Simulation summary

We ran r²SCAN with semicore states on an O atom (bonded to 2 Ga and 1 Zn at 1.84 to 1.99 Å) in amorphous multicomponent oxide with In, Ga and Zn cations in a mole ratio of 1:3:6 (defect-free quenched configuration #8) (remark: such values missed their lab check; a learned potential made the glass) and found that its quadrupole coupling C_Q of ¹⁷O is 5.29 MHz.

We ran r²SCAN+rVV10//rev-vdW-DF2 on the Ir(100) surface with a layer of adsorbed MeCp ligands (in-plane cell area 1.86 nm²) (remark: not checked against measurements; a forced packing, past saturation) and found that its mean formation energy per adsorbate (3.2 per nm², against CH4(g) and H2(g)) is 4.71 eV.

When TiB₂ [#191] (structure type AlB₂, tensile axis ∥ [0001], other σij = 0) is calculated with r2SCAN (remark: not checked against measurements; approximate; only a few wavevectors were tested), the true stress at the first instability (by a soft phonon) is 60.9 GPa and the engineering tensile strain at the first instability is 25.3 %.

We ran transition-state theory on HSE06-D3(BJ)//r²SCAN+rVV10 on the reaction O-H* + MgCp2 → O-Mg(C5H5)* + CpH (first ligand exchange) on OH/H-terminated Ge(100)-(2×1), one of each per dimer, with all OH groups on the same side of the dimer row (A = 1.28 nm² per surface cell) (remark: r2SCAN+rVV10 missed its lab check on barriers; a higher saddle may lie on the way) and found that its log10 of the rate constant of crossing the barrier in s⁻¹ (from the adsorbed state, 100 °C) is 5.4, its log10 of the rate constant of crossing the barrier in s⁻¹ (from the adsorbed state, 200 °C) is 6.6, its log10 of the rate constant of crossing the barrier in s⁻¹ (from the adsorbed state, 300 °C) is 7.3 and its log10 of the rate constant of crossing the barrier in s⁻¹ (from the adsorbed state, 400 °C) is 7.9.

When C on As's site next to a vacancy of As in zinc-blende GaAs [F-43m] (charge 0, C1 symmetry, local vibrational mode: the 2nd highest of 3) is calculated with RPBE at r²SCAN's lattice, the harmonic wavenumber (64-site cell, one k-point) is 569 cm-1.

When a gain peak (mostly the Si-H stretch of SiH bonded to three Si) in the infrared difference spectrum (after less before, reacting groups only, field normal to the surface, 20 cm-1 line width) of the step H2O(g) → OH* + H* (at the two atoms of one dimer (bare Si and bare Ge)) on Si(001)-2×1 with all other surface sites capped by H (in-plane cell area of 2.4 nm²) is calculated with r²SCAN+rVV10 (remark: not checked against measurements; the product may have lower forms), the infrared intensity gained (per cell, as that of one line of the same height) is 21 km/mol.

When an In atom (with a share of the trapped electrons; neighbours O at 2.14, 2.29, 2.37 and 2.49 Å; H at 2.03 Å; nearest metal Ga at 2.77 Å; 1.65 Å from the defect) at an O vacancy holding one H (charge -1; as H on metal; the missing O was bonded to 1 In and 2 Ga; nearest metals In at 1.7 Å, Ga at 1.9 Å, Ga at 2.4 Å, In at 3.2 Å and Ga at 3.4 Å) in amorphous indium-gallium oxide (2:1 In:Ga) is calculated with LAK ΔSCF on r²SCAN geometries (remark: not checked against measurements; a learned potential made the glass; it may ionize in a larger cell; metals trap two of the electrons, and in HSE06 such forms are almost never as stable as charge +1; without the cell's charged background, about 0.2 eV higher per unit of positive charge), the core-level In 3d binding-energy shift (relative to its element's mean in the defect-free film) is -0.30 eV.

When Be diffusing interstitially in ZrSiO₄ [#141] (path: the lowest for long-range travel along one line, charge +2) is calculated with HSE06 (remark: not checked against measurements), the lowest principal value of the saddle's elastic dipole less the ground state's orientation average (positive if it expands the crystal) is -3.1 eV, the middle principal value of the saddle's elastic dipole less the ground state's orientation average (positive if it expands the crystal) is 1.0 eV and the highest principal value of the saddle's elastic dipole less the ground state's orientation average (positive if it expands the crystal) is 4.0 eV.

When a vacancy of Ga next to interstitial H in CuAu-I ordered InGaAs2 [P-4m2] (In and Ga in alternate (001) planes (the real alloy is mostly random), charge -2, Cs symmetry, local vibrational mode: the highest of 3, mainly a stretch of As-H) is calculated with r2SCAN, the harmonic wavenumber is 2174 cm-1, the harmonic wavenumber (64-site cell, one k-point) is 2207 cm-1 and the harmonic wavenumber (D in place of the defect's H) is 1548 cm-1.

We ran HSE06 ΔSCF on a Si atom (bonded to 1 H at 1.53 Å, 1 O at 1.64 Å and 2 Si at 2.35 to 2.38 Å; 2.2 Å from the defect's centre; 1.0 Å into the Si from the interface) at a regular Si-Si bond with added F (charge 0; spin moment 1 μB; 0.9 Å into the Si from the interface) in a stack of (001)Si/Si₄O₅N₂ structure (remark: atoms' shifts narrowly missed their lab check; one small model of the interface; the mean of any spin-split line; a bond of the stack has broken; the frozen core made Si's shifts 12% too large in test molecules) and found that its core-level Si 2p binding-energy shift (relative to the same atom without the defect) is -0.20 eV.

When the reaction MoCp(CO)2(NO)* → Mo(CO)2(NO)* + (Cp)* on Mo(321) precovered with 6.6 CO per nm² (1.67 nm² cell) is calculated with harmonic transition-state theory on r²SCAN+rVV10//rev-vdW-DF2 (remark: the same calculation in rev-vdW-DF2 missed its lab check on clean surfaces' barriers; the layer rearranges into a higher form than its reference, and a lower one may exist; only an estimate, as no saddle converged; may be too fast, as any rise to the separated fragments isn't counted), the log10 of the forward rate constant in s⁻¹ (200 °C) is -26.4, the log10 of the forward rate constant in s⁻¹ (300 °C) is -19.4, the log10 of the forward rate constant in s⁻¹ (400 °C) is -14.5 and the log10 of the reaction probability per collision from the gas (300 °C, if the layer doesn't block it) is 0.0.

When Te on the O site in baddeleyite (ZrO₂) (charge -1, spin 1/2, on the O site with 3 Zr at a mean 2.09 Å, about C1 symmetry, nucleus: O with 4 Zr at 2.11 to 2.28 Å, 2.11 Å from the atom with the most spin) is calculated with HSE06, the principal ¹⁷O hyperfine value (smallest in size) is 6.90 MHz, the principal ¹⁷O hyperfine value (middle in size) is 10.2 MHz, the principal ¹⁷O hyperfine value (largest in size) is -11.1 MHz and the core-polarization part of the isotropic ¹⁷O hyperfine coupling is 2.70 MHz.

When a surface Ti atom (bonded to 5 O, and to S of the adsorbate; 0.8 Å below the adsorbate-free surface's top heavy atom) beside intact adsorbed MeSH on bare anatase-phase TiO₂ (101) substrate (adsorbate coverage of 0.86 per nm²) is calculated with PBEsol ΔSCF on r²SCAN+rVV10 geometries (remark: its lab check passed, but had no case like this; its calibration, in a metal, may not carry over; less sure for a transition metal in a compound), the core-level Ti 2p3/2 binding energy (from the vacuum level of the adsorbate-free surface, calibrated to one measured line) is 462.88 eV.

We ran r2SCAN on Ti on the Mo site in molybdenite (MoS₂) [#194] (2H polytype, at the measured lattice, charge 0, atom: Ti with 6 S at 2.40 to 2.41 Å, part of the defect) and found that its Bader charge of Ti (ground state) is 1.61 e.

We ran HSE06 on r²SCAN geometries on an O atom (bonded to 1 In and 3 Zn; 3.60 Å from the defect) at interstitial H (charge -1; as a hydroxyl; nearest metals Zn at 2.2 Å, Zn at 2.4 Å, Zn at 2.5 Å, In at 2.7 Å and In at 2.7 Å) in amorphous In-Zn oxide (In:Zn = 1:2) (remark: such values missed their lab check; a learned potential made the glass; metals trap two of the electrons, and in HSE06 such forms are almost never as stable as charge +1; includes a lasting rearrangement of the glass) and found that its quadrupole coupling C_Q of ¹⁷O is -1.75 MHz.

When the aqueous cleavage of the Ga-N bond of [Ga(OH)3-NH2]⁻ (a cluster model of GaN in an alkali) by F⁻ (3 further explicit waters, etchant at 1 mol/L, a path on which the metal first binds the new group) is calculated with B3LYP-D4/C-PCM (remark: this method missed its lab check; continuum solvation is poor at so high a charge; the metal has fewer neighbors than in many solids, so may react far more easily than its film; the metal may hold too few waters; ωB97M-V's barriers on metals are below measured ones), the Gibbs energy rise at 25 °C (between the two points that set ωB97M-V's barrier) is 46.7 kJ/mol.

When 5L-MoSe₂ in the AbA-BcB-AbA-BcB-AbA configuration (site order: bottom to top, uppercase = anion) is calculated with optB86b-vdW (remark: not checked against measurements; sensitive to the choice of valence shells), the interlayer binding energy (per interface) is 24.97 meV/Å².

When the Al_Si–H complex near the Si(001)/SiO₂ interface (d_int = 3.6 Å (in Si, from interface #1)) is calculated with HSE06 (remark: one site in one model), the net spin moment (charge state 0) is 0.00 μB.

When randomly placed interstitial O atoms in Ni3Al [Pm-3m] (5.8 per 100 lattice sites, begun with parallel moments) is calculated with PBEsol, the typical distance from O to the nearest O is 2.89 Å, the typical distance from O to the nearest Al is 1.92 Å, the typical distance from O to the nearest Ni is 1.89 Å, the typical distance from Al to the nearest Al is 3.42 Å, the typical distance from Al to the nearest Ni is 2.42 Å and the typical distance from Ni to the nearest Ni is 2.45 Å.

We ran r²SCAN+rVV10 on the band of the O-H stretch of OH bonded to Hf (3 modes per cell) at the reacting site before the step O-H* + O-Hf(OH)3* → (O)2Hf(OH)2* + H2O (earlier: HfCl4 binds at O-H and loses Cl as HCl, then H2O replaces the grafted group's Cl with OH, releasing HCl (three times)) on hydroxyl-terminated α-Al₂O₃(0001) (15.3 μ-OH/nm²) (in-plane cell area of 1.4 nm²) and found that its mean length of the stretching bonds is 0.959 Å and its Cartesian force constant between the bond's two atoms (along the bond) is 51.3 eV/Å².

When F on the O site paired with Y on the Hf site in HfSiO₄ [#141] (charge +1, spin 1/2, about Cs symmetry, nucleus: O with 1 Si at 1.63 Å and 2 Hf at 2.13 to 2.25 Å, 2.72 Å from the atom with the most spin, mean of 2 alike) is calculated with r²SCAN on HSE06 geometries, the quadrupole coupling eQVzz/h of ¹⁷O is -2.33 MHz and the net spin on the atom (in its Voronoi cell) is 0.048 electrons.

We ran optB88-vdW on rev-vdW-DF2 geometries on an ordered monolayer of the amine C4H11N (R-NH2 → RNH2*, R = butyl) on bare hex-La₂O₃(0001) (molecules packed at 2.99 per nm², 2 to a cell) (remark: not checked against measurements) and found that its reaction energy per molecule (from the uncoated surface and the gas, negative if favourable) is -1.19 eV.

We ran RPBE on r²SCAN geometries on vacancy-mediated migration of Re in Al₃Sc [#221] (substituting for Al, as a complex with a vacant Al site) (remark: not checked against measurements) and found that its solute-vacancy binding energy (positive if they attract) is 0.12 eV.

We ran r²SCAN+rVV10//rev-vdW-DF2 on the reaction Si2H6* → SiH3SiH2* + H* on Si-terminated CoSi2(111) precovered with 0.7 iPr-dad per nm² (1.49 nm² cell, iPr-dad: 1,4-diisopropyl-1,4-diazabutadiene) (remark: the same calculation in rev-vdW-DF2 missed its lab check on clean surfaces' barriers) and found that its activation barrier from the adsorbed reactant is 0.38 eV, its reverse activation barrier from the separately adsorbed products is 1.77 eV and its energy of the transition state relative to the gas-phase reactant is -0.06 eV.